Simulation summary

We ran PBEsol on rescaled r2SCAN geometries on the H–vacancy complex in Ta in P42/mnm (energetically most favorable Ta site) (remark: not checked against measurements) and found that its log₁₀(N_vac/N_host) for a trapped H fraction of 0.5 at T = 100 °C is -4.4, its log₁₀(N_vac/N_host) for a trapped H fraction of 0.5 at T = 400 °C is -2.7 and its log₁₀(N_vac/N_host) for a trapped H fraction of 0.5 at T = 800 °C is -1.8.